r²SCAN run on boundary diffusion of Mn in fcc Rh along the Σ11 (113)[1-10] symmetric tilt boundary (remark: this method missed its lab check) finished: segregation energy from its most stable site in bulk Rh (negative if bound) = -0.08 eV
ωB97X-D3(BJ) run on WBr5 + SiH2I2 → WBr4I + SiH2BrI ligand-exchange transition state in the gas phase, doublet path finished: Si-Br distance (forming bond) = 2.45 Å, Si-Br Mayer bond order (forming bond) = 0.73
HSE run on monoclinic hafnium dioxide, N_O–Y_Hf pair, in its lowest form at each charge (remark: not checked against measurements) finished: relaxation volume (charge +4, Fermi level at the valence band top) = 17.5 Å³, relaxation volume (charge +4, Fermi level at the conduction band bottom) = 17.8 Å³, slope of the formation energy with tensile biaxial strain in the (001) plane (charge +4, Fermi level at the valence band top) = -180 meV/%, slope of the formation energy with tensile strain under uniaxial stress along [100] (charge +4, Fermi level at the valence band top) = -43 meV/%
r²SCAN run on zircon (ZrSiO4), palladium diffusing interstitially, path: the lowest for long-range travel along one line, charge 0 (remark: a rival form or path lies close; not checked against measurements) finished: migration barrier at a hydrostatic volume change of -1.5% = 0.058 eV, migration barrier at a hydrostatic volume change of +1.5% = 0.066 eV, migration barrier at -2% biaxial strain in the (001) plane = 0.063 eV, migration barrier at -1% strain under uniaxial stress along [100] in the most favourable orientation = 0.080 eV, migration barrier at +1% strain under uniaxial stress along [100] in the most favourable orientation = 0.077 eV
HSE06 on r²SCAN+rVV10 geometries run on Ca-doped tetragonal (P42/nmc) Hf0.5Zr0.5O2 with Ca on 6.25% of cation sites and compensating vacancies on 3.12% of O sites, clamped to the polar phase's (001) plane at 0% biaxial strain, in its own lowest orientation, one quasi-random Hf15Zr15Ca2O62 cell (remark: not checked against measurements; the tetragonal cell is distorted, and is tetragonal only on average) finished: highest filled level relative to the polar Pca21 film's (aligned at the anions) = -0.03 eV, lowest empty level relative to the polar Pca21 film's (aligned at the anions) = 0.50 eV
HSE06 on r²SCAN geometries run on cubic indium(III) phosphide (InP) in No. 216, Cu_In substitutional defect in the In core of a pure-edge Lomer dislocation, Burgers vector 1/2⟨110⟩, line along ⟨110⟩, glide plane (001), core structure: 5/7 ring, one defect per 16.7 Å of line (remark: the same calculation in r2SCAN missed its lab check in Si; may be much too strong, as the cell's other dislocations add to the shear; includes the potential of a charged line, which depends on the cell; the crystal between the cell's cores is strongly sheared) finished: binding energy to the dislocation (positive if they attract, Fermi level 0.59 eV above the valence band) = 1.39 eV, binding energy to the dislocation (positive if they attract, Fermi level 0.91 eV above the valence band) = 0.65 eV
PBEsol ΔSCF on r²SCAN+rVV10 geometries run on clean GaAs(110) surface, C atom (bonded to 3 H and Al; C-Al 1.97 Å) of intact adsorbed AlMe2Cl, coverage 0.74 per nm² (remark: its lab check passed, but had no case like this) finished: core-level C 1s binding energy (from the vacuum level of the adsorbate-free surface, calibrated to one measured line) = 288.20 eV
DD-RSH-CAM run on orthorhombic ZnMgO2 in No. 26, point defect Ru_Mg, an ordered alloy (remark: less sure for a partly filled d or f shell; the host's gap may be too wide) finished: transition level above valence band (+3/+2) = 1.20 eV, transition level below conduction band (+3/+2) = 4.54 eV, transition level above valence band (+2/+1) = 2.17 eV, transition level below conduction band (+2/+1) = 3.56 eV, transition level above valence band (+1/0) = 4.03 eV, transition level below conduction band (+1/0) = 1.70 eV